DFT results

compound, space group, functional, result, lab value
LiTaO3, Pnma, PBEsol, structural energy difference relative to the R3c form 99.92 meV atom⁻¹, -
orthorhombic NbLiO₃, "Cmcm, #63", PBEsol, structural energy difference relative to the R3c form 145.2 meV atom⁻¹; G_VRH 15.97 GPa; Hill-averaged Young's modulus 44.64 GPa; Poisson's ratio (Hill) 0.398; aggregate compressional wave velocity V_P 5.154 km/s, "NbLiO3 (R3c): shear modulus = 68 GPa, Young's modulus = 170 GPa, Poisson's ratio = 0.25, longitudinal speed of sound = 6570 m/s"
orthorhombic SnZnO₃, "Pnma, #62", PBE, structural energy difference relative to the R3c form 41.01 meV atom⁻¹, -
ZnGeO₃ ilmenite, -, SevenNet-0 (machine-learned potential), structural energy difference relative to the R3c form -72.26 meV atom⁻¹, -